At the r²SCAN level, Ti4Ni5Ag3Al4 (P-43m) (remark: doubtful) shows a ΔE_mix vs. Fm3̄m TiAg₂Al and Fm3̄m TiNi₂Al of 61.81 meV per atom.